Calculated properties

| compound | space group | case | theory | remark | result |
|---|---|---|---|---|---|
| orthorhombic Co₂Ni₂GeSi₃ | No. 38 | - | DFT-PBEsol | - | average distance from Co to its 6 nearest neighbors 2.359 Å |
| rock-salt TiN | Fm-3m | (001) surface, 14.7 Å film | MEAM (force field) | - | γ_surf 1.77 J/m2 |
| monoclinic tungsten molybdenum oxide (WMoO₆) | No. 6 | V_O⁰ (site 6 of 6), supercell size: 32 atoms | rVV10 | - | average outward displacement of the defect's nearest neighbors 0.487 Å; maximum change in position of a host atom 0.514 Å |
| hafnium oxide (HfO₂) | - | film, in (100) orientation,, roughly 7 angstroms thick | DFT-PBE | - | conduction band minimum below the vacuum level 2.02 eV |
| nickeline (NiAs) | - | - | DFT-PBE | - | mean density of states in a window of roughly ±0.2 eV centred on EF 0.598 states/eV per atom |
| beta-Si₃N₄ | - | C_N (site 2 of 2), 1/16 substitution | DFT-PBEsol | - | cell length a 7.642 Å; lattice parameter c 2.929 Å; average bond length at the dopant site (3 nearest neighbors) 1.803 Å; atomic volume change ΔΩ/Ω0 1.310 % |
| 1T-PtSe₂ | - | two-dimensional crystal, layer count 2 | DFT (LDA) | - | IP 5.16 eV |
| rhombohedral lanthanum hafnium zirconium oxide (La₄HfZr₃O₁₄) | No. 166 | H_O (next to 2 Zr), 1/28 substitution | HSEsol | - | calculated width of the largest electronic gap close to EF 3.751 eV; calculated energy of the lowest unoccupied state relative to the highest occupied state 1.308 eV; net spin magnetisation per cell 1 Bohr magnetons; largest local spin magnetic moment μ_spin 0.087 Bohr magnetons |
| Nb2W2MoS10 | - | Sb substituting for S (site 4 of 5) in a sheet, 1 in 20 | DFT (LDA) | doubtful | E_vac − EF 5.79 eV |
| rhombohedral AuInSn intermetallic | No. 166 | (10-11) surface plane, film 8.0 angstroms in thickness | DFT-PBEsol | - | average nearest-neighbour interatomic distance 2.739 Å; slab thickness between the outermost nuclei 6.537 Å; shortest interatomic distance 2.669 Å |
| monoclinic titanium niobium tantalum oxide (TiNb₂TaO₈) | No. 6 | - | DFT (r2SCAN) | - | atomic volume 11.5 Å³/atom |
| HfZrSe2Te2 | P2/m | sheet, 2 layers | hybrid DFT (HSE06) | - | E_vac − EF 4.97 eV |
| (111)-oriented c-Si surface | - | H-passivated thin film, t = 12.6 Å | TPSS | - | conduction band minimum below the vacuum level 3.76 eV |
| trigonal GeSi₃ | No. 156 | V_Ge⁰, biaxially strained by -1.5% in the (0001) plane, supercell of 36 atoms, silicon-rich | DFT (r2SCAN) | doubtful: it includes the strain energy of another functional's geometry | formation enthalpy 3.87 eV |
| monoclinic Sn₃Ge₄Si₃ | No. 8 | - | DFT (r2SCAN) | - | cell length a 13.72 Å; b-axis length 4.162 Å; lattice parameter c 10.15 Å |
| orthorhombic Si₆C₅Ge | No. 25 | B_C (site 3 of 3), 20% B doping | TPSS | - | mean density of states in a window of roughly ±0.4 eV centred on EF 0.064 states/eV per atom |